DFT results

We ran HISS+SOC on the V-Pd-Au compound VPd<sub>2</sub>Au [P4/mmm] and found that its calculated band-gap energy is 0.00 eV.
We ran HSE on KGeAs [P6<sub>3</sub>mc] and found that its calculated band-gap energy is 0.87 eV.
When MgHg<sub>3</sub>SeTe<sub>3</sub> [R3m] ((0001) plane strained biaxially by -0.8%) is calculated with SOGGA, the cell volume per atom is 32.2 A^3/atom.
When Y2FeZnC [P4/mmm] is calculated with PET-OMat-S (machine-learned potential), the heat of formation is -0.38 eV per atom.